Calculated properties

## α-gallium germanium telluride
HSE06+D3 results
volume per atom: 26.5 Å³/atom

## Tb2V2O7 (Fd-3m)
r²SCAN results
remark: 4f moments left out
net magnetization: 0.18 Bohr magnetons per atom

## VMn2B4 (Immm)
r²SCAN results
heat of formation: -0.63 eV atom⁻¹

## tetragonal zircon bismuth vanadium tetraoxide
r2SCAN+rVV10 results
B0: 130 GPa
measured: BiVO4 (C2/c): bulk modulus = 150 GPa

## YPtAl (Pnma)
r²SCAN results
volume per atom: 19.6 Å³/atom

## InZr4Te8 (R-3m)
r²SCAN results
B0: 17 GPa

## NbV3O8 (Amm2)
r2SCAN+U results
mass per unit volume: 4.92 g/cc
decomposition energy ΔEd (compound minus competing phases): 7 meV atom⁻¹

## Ti2V3C5 (C2/m)
anisotropic Eliashberg theory in PBEsol results
critical temperature within the anisotropic Migdal–Eliashberg formalism: 7.3 K